Computed values

crystal & space group & system & theory & result \\
\hline
tetragonal CeFeCoGe$_{2}$ & I$\bar{4}$m2, tetragonal & - & DFT-PBEsol & energy of formation -0.57 eV per atom \\
orthorhombic HfZrO$_{4}$ & Pmmn, orthorhombic & -1% biaxial strain in the (001) plane & HSE06@PBE & calculated smallest direct gap 6.351 eV \\